DFT results

| crystal | symmetry | case | theory | remark | highest phonon wavenumber at q = 0 (without LO–TO splitting) [cm^-1] |
|---|---|---|---|---|---|
| SnAl2Mn3 | #65 | - | PBEsol | without LO-TO splitting | 348 |
| ordered Mg1.5Cd0.5Hf2Ni3 | #6 | - | PET-OMat-S (machine-learned potential) | without LO-TO splitting | 307 |
| Cu2Sr3O5 | #65 | - | SevenNet-l3i5 (machine-learned potential) | without LO-TO splitting | 486 |
| V3ZrHf2N6 | #189 | - | PET-OMat-S (machine-learned potential) | without LO-TO splitting | 645 |
| Cu6NbTi2 | #191 | - | PET-MAD-S 1.6 (machine-learned potential) | without LO-TO splitting | 270 |
| BaSr4Ca4 | I4/mmm | - | PBEsol | without LO-TO splitting | 128 |
| Al5PtCo2Ni2 | #12 | - | PET-OMat-S (machine-learned potential) | without LO-TO splitting | 361 |
| CrFe2Si3 | Cmmm | - | PBEsol | without LO-TO splitting | 465 |
| BiIn2S | #123 | - | HISS | without LO-TO splitting | 159 |
| CuNiPdSb | #47 | - | LDA | without LO-TO splitting | 225 |
| CaCdMo2O8 | I-4 | - | SevenNet-l3i5 (machine-learned potential) | without LO-TO splitting | 830 |
| C23H11F5O2S2 | #2 | at 2 gigapascals | r2SCAN+D3(BJ) | without LO-TO splitting | 3292 |
| AgSbS16F6 | #15 | at 0.5 gigapascals | PET-OMAD-S+D3(BJ) (machine-learned potential) | without LO-TO splitting | 621 |
| InNa2H5 | #123 | - | PET-OMAD-S (machine-learned potential) | without LO-TO splitting | 1650 |
| β-V2Mn2O7 | #12 | -0.8% (001) biaxial strain | HSE06 | without LO-TO splitting | 938 |
| C12H11Cl3CoN6 | #2 | at 2 gigapascals | rVV10 | without LO-TO splitting | 3210 |